## reorganized form of the bare monoclinic ZrO2 (001) facet after HF adsorption to a coverage of 2.8 nm⁻², 1.07 nm² surface cell
rev-vdW-DF2//r²SCAN+rVV10 results
remark: a rebuilt layer, which a real surface needn't reach
change in vacuum level on surface modification, aligned to the potential in the slab interior: -0.36 eV

## aluminum nitride, Ti–Zr defect pair (Ti_Al–Zr_Al), charge -1, spin 1/2, about Cs symmetry, nucleus: Al with 4 N at 1.87 to 1.88 Å, 2.83 Å from the atom with the most spin, mean of 2 alike
DD-PBE0 on HSE06 geometries results
remark: the ground state is unsure
²⁷Al nuclear quadrupole coupling constant (NQCC): -3.22 MHz
site spin magnetisation (Voronoi-cell integration): 0.044 electrons

## amorphous In-Ga-Zn oxide (In:Ga:Zn = 1:1:4), interstitial H (charge +1)
r²SCAN results
remark: not checked against measurements; a learned potential made the glass; with the core hole its sign may differ; most sites include a lasting rearrangement of the glass
1σ scatter of initial-state O 1s core-level binding-energy shifts over 23 sites, each averaged over the O (excluding hydroxyl O) within 4 Å of the defect, with respect to the same atoms in the defect-free structure: 0.06 eV

## gallium nitride, B–Cd defect pair (B_Ga–Cd_Ga), charge -1, C1 symmetry, local vibrational mode: the 6th highest of 7, in a phonon gap
r²SCAN results
remark: its lab check passed, but had no case like this
mode frequency (harmonic): 463 cm-1
ω_harm (defect B: ¹¹B → ¹⁰B): 468 cm-1

## α-alumina [R-3c], Ta interstitial (Ta_i), charge 0, spin 1/2, about C1 symmetry, nucleus: Ta with 6 O at 2.16 to 2.22 Å and 2 Al at 2.31 Å, part of the defect and with the most spin
PBEsol on HSE06 geometries results
remark: transition-metal guests' couplings missed their lab check; much of the isotropic part may be the PAW potential's error; the PAW potential made test molecules' isotropic parts too large; the orbital term is left out, and may be large; the isotropic part lacks core polarization
Fermi contact term of the ¹⁸¹Ta hyperfine coupling: -172 MHz

## zinc-blende SiGe [F-43m], B on Si's site next to a vacancy of Si, an ordered alloy, net spin 1 μB at charge 0 and 2 μB at charge -1
HISS results
remark: the spin is unsure; from an extrapolated curve; such barriers missed their lab check, and real ones can be far lower
hole capture barrier E_b (classical, CCD, initial charge state q = -1): 0.37 eV

## magnesium zinc selenide (MgZn3Se4) [P-43m], S substitutional on Se (S_Se), ordered structure, atoms exchanged with the bulk elements
rev-vdW-DF2 with HSE06 band edges results
remark: not checked against measurements
defect formation enthalpy with the Fermi energy at midgap: -0.35 eV
lowest-formation-energy charge state at midgap: 0.00 e

## β-Si3N4(0001) with 6.0 NH2 and 6.0 NH per nm², etch step (*N)2(*NH)SiF + HF(g) + H2O(g) → (*N)(*NH)SiF2 + *NH + H2O(g) (HF breaking the Si-N back bond (to *N), with H2O as the proton's relay), 1.50 nm² cell
RPBE//r²SCAN+rVV10 results
remark: r2SCAN+rVV10 missed its lab check on barriers; a barrierless path may exist; a higher saddle may lie on the way; the saddle covers only a later part of the step; the saddle covers only part of the step
reverse reaction barrier with the products still adsorbed: 0.09 eV

## reaction Co(iPr-dad)2* → Co(CH3CH(CH3)NCHCNCH(CH3)CH3)(iPr-dad)* + H* on Si-terminated CoSi2(111) precovered with 2.0 N(CH3)2 per nm², 1.49 nm² cell, iPr-dad: 1,4-diisopropyl-1,4-diazabutadiene
RPBE//rev-vdW-DF2 results
remark: the barrier may be too high, as the path starts above the reactants' lowest state; the reactant is unbound in this method, so this means little
energy barrier for the surface reaction from the adsorbed initial state: 1.45 eV

## m-hafnium oxide, S–Ta defect pair (S_O–Ta_Hf), charge -1, spin 1, on the O site with 3 Hf at a mean 2.08 Å, about C1 symmetry, nucleus: Hf with 6 O at 2.04 to 2.34 Å and 1 S at 2.37 Å, 4.41 Å from the atom with the most spin
r²SCAN on HSE06 geometries results
remark: hardly checked against measurements for such a metal; the isotropic part lacks core polarization
isotropic hyperfine coupling constant of ¹⁷⁷Hf: 9.85 MHz
axial part (A∥ − A_iso)/2 of the ¹⁷⁷Hf hyperfine tensor: 0.56 MHz

## Ir(111), with a quarter layer of O in fcc hollows (2×2), C atom (in C7H9; bonded to 3 C) of the adsorbed product of the step Ru(EtCp)2 → Ru(EtCp)* + EtCp*, coverage 0.98 per nm²
r²SCAN on r²SCAN+rVV10 geometries results
remark: the product may have lower forms
Bader atomic charge q(C) in the electronic ground state: -0.11 e
atoms-in-molecules (AIM) charge on C with the core vacancy present and its charge counted: -1.18 e
Bader electrons gained by the adsorbate upon core-hole creation (overestimates the charge transfer): 0.95

## the reactant complex of the gas-phase ligand exchange Ti(C2H5)2F2 + Zn(C2H5)2 → Ti(C2H5)3F + Zn(C2H5)F, singlet
ωB97X-D3(BJ) results
r_Zn–F (bond formed during the reaction): 2.81 Å
Zn-F Mayer bond order (bond formed by the reaction): 0.04

## a single W adatom at an A step (with a square microfacet) of Rh(111)
GGA-PBEsol results
remark: the same calculation in r2SCAN+rVV10 missed its lab check on metal adatoms; one such structure, met by chance
adsorption energy vs. the gas-phase atom in the incorporated or restructured geometry: -9.185 eV

## TaSi2 [P6222], added Ge atom, having taken the site of one Si, which it pushed off
r²SCAN results
Ge magnetic moment: 0 Bohr magnetons
defect relaxation volume: 20.2 Å^3
nearest Ge–Si separation: 2.47 Å
nearest Ge–Ta separation: 2.60 Å

## unfunctionalized NiAl(110), ordered monolayer of the alkyne C6H10 (R-C≡CH → RCC* + ½ H2, R = butyl), 1-molecule cell, 4.33 molecules/nm²
r²SCAN+rVV10 on rev-vdW-DF2 geometries results
remark: this kind of calculation missed its lab check; such changes were mostly too negative
work-function modification Δϕ due to the coating: -1.48 eV

## polar orthorhombic Pca21 phase of HfO2 with sulfur on 6.25% of the anion sites, Hf32O60S4 cell at its equilibrium lattice parameters
HSE results
remark: not checked against measurements
one third of the trace of the optical dielectric tensor: 4.79